DFT results

CsTaWN4 in P-3; r2SCAN+rVV10; theoretical density 6.61 g cm⁻³; signed distance to the hull of all other phases (positive above) 29 meV atom⁻¹; E_coh 6.12 eV per atom
monoclinic Ti₂Ir₃Zn in C2/m, No. 12; GGA-PBEsol; theoretical density 14.39 g cm⁻³; signed distance to the hull of all other phases (positive above) 2 meV atom⁻¹; density of states at the Fermi energy 0.31 per eV per atom
orthorhombic Ga₅As₃S₃ in Pna2₁, No. 33; r2SCAN+rVV10; theoretical density 4.49 g cm⁻³; signed distance to the hull of all other phases (positive above) 24 meV atom⁻¹; E_coh 3.64 eV per atom
Li7BiSe2 in Immm; r²SCAN; theoretical density 3.70 g cm⁻³; signed distance to the hull of all other phases (positive above) 89 meV atom⁻¹; E_coh 2.86 eV per atom
orthorhombic LiTlO in Pnma, No. 62; r²SCAN; theoretical density 7.49 g cm⁻³; signed distance to the hull of all other phases (positive above) 75 meV atom⁻¹; E_coh 3.41 eV per atom
tetragonal Gd₂RhAg in P4/mmm, No. 123; r²SCAN; theoretical density 9.73 g cm⁻³; signed distance to the hull of all other phases (positive above) 4 meV atom⁻¹; E_coh 4.61 eV per atom; density of states at the Fermi energy 0.62 per eV per atom
Pd5Cu12As6 in P31m; r²SCAN; theoretical density 8.87 g cm⁻³; signed distance to the hull of all other phases (positive above) 95 meV atom⁻¹; E_coh 3.75 eV per atom; density of states at the Fermi energy 0.31 per eV per atom
rhombohedral GaSi₆P in R3m, No. 160; r²SCAN; theoretical density 2.77 g cm⁻³; signed distance to the hull of all other phases (positive above) 97 meV atom⁻¹; E_coh 4.31 eV per atom
orthorhombic RbTi₃TaSi₆As₂ in Amm2, No. 38; r²SCAN; theoretical density 5.38 g cm⁻³; signed distance to the hull of all other phases (positive above) 68 meV atom⁻¹; E_coh 4.91 eV per atom; density of states at the Fermi energy 0.28 per eV per atom
trigonal Ca₂SnON₂ in P3̄m1, No. 164; r2SCAN+rVV10; theoretical density 5.11 g cm⁻³; signed distance to the hull of all other phases (positive above) 4 meV atom⁻¹; E_coh 4.95 eV per atom
triclinic Mg₁₁Ga₁₈S₃₆ in P1, No. 1; r²SCAN; theoretical density 2.93 g cm⁻³; signed distance to the hull of all other phases (positive above) 51 meV atom⁻¹; E_coh 3.78 eV per atom
tetragonal RhPt₆Ge in I4mm, No. 107; r²SCAN; theoretical density 18.19 g cm⁻³; signed distance to the hull of all other phases (positive above) 69 meV atom⁻¹; E_coh 5.55 eV per atom; density of states at the Fermi energy 0.88 per eV per atom
tetragonal Sc₃₅GeN₃₂ in P4/mmm, No. 123; r²SCAN; theoretical density 4.27 g cm⁻³; signed distance to the hull of all other phases (positive above) 16 meV atom⁻¹; E_coh 6.46 eV per atom; density of states at the Fermi energy 0.16 per eV per atom
hexagonal Au₂InBi₂ in P6₃/mmc, No. 194; r2SCAN+rVV10; theoretical density 11.93 g cm⁻³; signed distance to the hull of all other phases (positive above) 92 meV atom⁻¹; E_coh 3.09 eV per atom; density of states at the Fermi energy 0.37 per eV per atom
L12 Pt3Zn in Pm-3m; r²SCAN; theoretical density 18.29 g cm⁻³; signed distance to the hull of all other phases (positive above) -5 meV atom⁻¹; E_coh 4.99 eV per atom; density of states at the Fermi energy 0.91 per eV per atom
orthorhombic Sr₂OSe in Pmmn, No. 59; r²SCAN; theoretical density 4.55 g cm⁻³; signed distance to the hull of all other phases (positive above) 48 meV atom⁻¹; E_coh 4.87 eV per atom
Ca2ZnGa in Fm-3m; r²SCAN; theoretical density 3.68 g cm⁻³; signed distance to the hull of all other phases (positive above) 33 meV atom⁻¹; E_coh 2.49 eV per atom; density of states at the Fermi energy 0.48 per eV per atom
tetragonal Y₃ZnPO₃F₂ in P4/nmm, No. 129; r²SCAN; theoretical density 5.13 g cm⁻³; signed distance to the hull of all other phases (positive above) 26 meV atom⁻¹; E_coh 6.09 eV per atom
rhombohedral Sr₄Hf₃Si(BO₃)₈ in R3̄, No. 148; r2SCAN+rVV10; theoretical density 5.00 g cm⁻³; signed distance to the hull of all other phases (positive above) 40 meV atom⁻¹; E_coh 6.94 eV per atom
BaHf12C3N12 in C2/m; r²SCAN; theoretical density 10.39 g cm⁻³; signed distance to the hull of all other phases (positive above) 3 meV atom⁻¹; E_coh 7.36 eV per atom; density of states at the Fermi energy 0.09 per eV per atom
hexagonal Ba₂Mg₃Bi₃ in P6₃/mcm, No. 193; GGA-PBEsol; theoretical density 5.84 g cm⁻³; density of states at the Fermi energy 0.38 per eV per atom
triclinic Cs₂NiTe₂S in P1, No. 1; r2SCAN+rVV10; theoretical density 4.96 g cm⁻³; signed distance to the hull of all other phases (positive above) 91 meV atom⁻¹; E_coh 3.26 eV per atom
rhombohedral MoTeO₆ in R3̄, No. 148; r2SCAN+U; theoretical density 5.50 g cm⁻³; signed distance to the hull of all other phases (positive above) 53 meV atom⁻¹
cubic Co₂₁Cu₆Al₂₃Si₄ in P4̄3m, No. 215; r²SCAN; theoretical density 6.23 g cm⁻³; signed distance to the hull of all other phases (positive above) 46 meV atom⁻¹; E_coh 4.58 eV per atom; density of states at the Fermi energy 0.35 per eV per atom
orthorhombic Mg₃GeS₄ in Cmmm, No. 65; r2SCAN+rVV10; theoretical density 3.13 g cm⁻³; signed distance to the hull of all other phases (positive above) 86 meV atom⁻¹; E_coh 4.01 eV per atom
cubic LiAg₂CeF₆ in Fm3̄m, No. 225; r2SCAN+U; theoretical density 5.42 g cm⁻³; signed distance to the hull of all other phases (positive above) 231 meV atom⁻¹; density of states at the Fermi energy 0.45 per eV per atom
hexagonal HfTiB₄ in P6/mmm, No. 191; r²SCAN; theoretical density 8.11 g cm⁻³; signed distance to the hull of all other phases (positive above) 12 meV atom⁻¹; E_coh 7.05 eV per atom; density of states at the Fermi energy 0.11 per eV per atom
NaMgZnBeScSe5 in P1; r²SCAN; theoretical density 4.35 g cm⁻³; signed distance to the hull of all other phases (positive above) 50 meV atom⁻¹; E_coh 3.81 eV per atom
CsLi2TlSiO4 in Ima2; r2SCAN+rVV10; theoretical density 5.65 g cm⁻³; signed distance to the hull of all other phases (positive above) 55 meV atom⁻¹; E_coh 4.71 eV per atom
Tl3BiI6 in P21/c; r2SCAN+rVV10; theoretical density 6.62 g cm⁻³; signed distance to the hull of all other phases (positive above) -8 meV atom⁻¹; E_coh 2.48 eV per atom
Ag2S in Pn-3m; r2SCAN+rVV10; theoretical density 5.34 g cm⁻³; signed distance to the hull of all other phases (positive above) 105 meV atom⁻¹; E_coh 3.14 eV per atom [experiment: Ag2S (P21/c): cohesive energy 3.03 eV per atom (heats of formation); Ag2S (α, monoclinic, P21/c): density 7.26 g/cm³ (X-ray)]
monoclinic zinc hexathiohypodiphosphate (Zn₂P₂S₆) in C2/c, No. 15; r2SCAN+rVV10; theoretical density 2.88 g cm⁻³; signed distance to the hull of all other phases (positive above) 38 meV atom⁻¹; E_coh 3.37 eV per atom [experiment: Zn2P2S6 (monoclinic, C2/m): density 3.18 g/cm³]